DFT results

WMo in Cmmm, biaxially strained by +2% in the (100) plane; PBEsol; cell volume per atom: 16.0 A^3/atom
ScBN₂ in P6̄m2; rVV10; cell volume per atom: 11.4 A^3/atom
B2 AlRh in Pm3̄m; MACE-MPA-0 (machine-learned potential); cell volume per atom: 13.5 A^3/atom
Pb₂TiSnO₆ in P4mm; LDA; CBM effective mass: 0.74 m₀